Computed values

ωB97X-D3(BJ) predicts that gaseous MoO(OMe)⁺ (triplet, cation of: methoxooxomolybdenum) has a Hirshfeld charge on the Mo atom of 1.21 e, a Hirshfeld charge on the lone O on the central Mo of -0.23 e, a Hirshfeld charge on the methoxo ligand of 0.02 e, a Hirshfeld spin population on the Mo atom of 1.92, a Hirshfeld spin population on the lone O on the central Mo of -0.03 and a Hirshfeld spin population on the methoxo ligand of 0.11.
ωB97X-D3(BJ) gives gaseous MoBr4 (name: molybdenum tetrabromide) a Hirshfeld charge on the Mo atom of 0.49 e, a Hirshfeld charge on each Br atom of -0.12 e, a Hirshfeld spin population on the Mo atom of 1.55 and a Hirshfeld spin population on each Br atom of 0.11.